Simulation summary

Compound	Symmetry	Case	Method	Remark	Result
reaction Ru(chd)(CO)3* → Ru(CO)3* + chd* on Ru(0001) precovered with 7.5 NH per nm²	-	1.59 nm² cell, chd: 1,3-cyclohexadiene	harmonic transition-state theory on rev-vdW-DF2	this method missed its lab check on clean surfaces' barriers; only an estimate, as no saddle converged; may be too fast, as any rise to the separated fragments isn't counted	log10 of the forward rate constant in s⁻¹ (200 °C) -4.0; log10 of the forward rate constant in s⁻¹ (300 °C) -0.6; log10 of the forward rate constant in s⁻¹ (400 °C) 1.8; log10 of the reaction probability per collision from the gas (300 °C, if the layer doesn't block it) 0.0
bixbyite In2O3	Ia-3	Sn migration by the vacancy mechanism, path: the lowest for long-range travel, on In's site, paired with a vacancy of In, charge -2	HSE06 hybrid DFT	not checked against measurements	migration barrier 2.78 eV
amorphous In-Ga-Zn oxide (In:Ga:Zn = 4:2:3)	-	H atom (neighbours In at 1.87 Å (which has 5 O), In at 1.93 Å (5 O); nearest O at 2.35 and 2.52 Å) at interstitial H (charge -1; as H on metal; nearest metals In at 1.9 Å, In at 1.9 Å, Ga at 2.8 Å, Ga at 2.9 Å and In at 3.2 Å)	r2SCAN meta-GGA	such values missed their lab check, which had only other elements; a learned potential made the glass; usually not the lowest form at this charge	quadrupole coupling C_Q of ²H 0.072 MHz; field-gradient asymmetry η 0.06
polar orthorhombic (Pca21) Hf0.5Zr0.5O2 with Ce on 6.25% of the cation sites	-	(001) film at 0% biaxial strain, one quasi-random Hf15Zr15Ce2O64 cell, single domain, axis 1 the long one and 3 along the polarization as counted from fluorite	r2SCAN+rVV10	-	clamped-ion piezoelectric constant e33 0.64 C/m²; internal-strain part of the piezoelectric constant e33 -2.24 C/m²; clamped-ion elastic constant C33 430 GPa
isolated Ru⁰–Rh⁰ atom pair	-	lowest electronic state found, head-on collision, by centre-of-mass energy	scalar-relativistic ωB97M-V	not checked against measurements	distance of closest approach (at 1000 eV) 0.690 Å; distance of closest approach (at 3000 eV) 0.4909 Å
HF-assisted water attack on Si(SiH3)3–Cl (molecular model of halogen-etched silicon) with Si–Cl bond rupture in aqueous solution	-	3 further explicit waters, etchant at 1 mol/L, associative path	ωB97M-V/SMD//B3LYP-D4	this method missed its lab check; the vibrations don't confirm a saddle	gas-phase electronic part of the Gibbs energy barrier at 25 °C -8.9 kJ/mol; continuum solvation part of the Gibbs energy barrier at 25 °C -16.2 kJ/mol; zero-point part of the Gibbs energy barrier at 25 °C 7.6 kJ/mol; thermal enthalpy part of the Gibbs energy barrier at 25 °C 2.3 kJ/mol; entropic (-TΔS) part of the Gibbs energy barrier at 25 °C 49.8 kJ/mol
α-Al2O3(0001) slab with a fluorinated surface holding 15.3 F per nm²	-	reaction Al* + 3 F* + 2 CH3CN(g) → Al vacancy + AlF3(CH3CN)2(g) at a top Al atom (originally bonded to 3 O and 3 F), 1.37 nm² cell	ωB97M-V//r2SCAN+rVV10	not checked against measurements	overall reaction energy per atom removed 2.85 eV
W2C	P-31m	Ni on W's site	RPBE on r2SCAN geometries	not checked against measurements	solution energy (against bulk Ni and bulk W) 0.57 eV
gas-phase dissociation Nb(NtBu)Br2 → NbBr2 + NtBu	-	-	B2GP-PLYP-D3(BJ)//ωB97X-D3(BJ)	not checked against measurements	bond dissociation energy at 0 K 5.79 eV
low quartz (silica)	-	point defect Pt_Si, net spin 2 μB at charge 0 and 1 μB at charge -1	HISS	such values missed their lab check	vertical emission energy if radiative (electron capture at charge 0) 4.10 eV; vertical photoionization energy (electron release from charge -1) 6.26 eV; vertical emission energy if radiative (hole capture at charge -1) 2.72 eV; vertical photoionization energy (hole release from charge 0) 4.88 eV
neutral hydrolysis of the Si–H bond of SiGe in aqueous media (cluster model: Si(GeH3)(SiH3)(OH)–H)	-	3 further explicit waters, in pure water, direct path with no adduct	ωB97M-V/SMD//B3LYP-D4	this method missed its lab check; the change with temperature is unreliable	Gibbs energy barrier at 80 °C (largest rise from the reactants or any minimum reached first) 117.4 kJ/mol; log10 of the Eyring rate per bond in s⁻¹ (80 °C, in pure water) -4.5; Gibbs energy barrier at 160 °C (largest rise from the reactants or any minimum reached first) 130.8 kJ/mol; log10 of the Eyring rate per bond in s⁻¹ (160 °C, in pure water) -2.8
gaseous Ru(OAc)3	-	name: tris(acetato)ruthenium	ωB97X-D3(BJ)	-	Ru-O distance (center to ligand) 2.065 Å; smallest O-Ru-O angle 63 degrees; largest O-Ru-O angle 167 degrees